Simulation summary

1. AgInSbS4 (No. 74), (101)-oriented surface, half a plane of Sb termination above Ag: DFT-r2SCAN surface energy 0.21 J/m²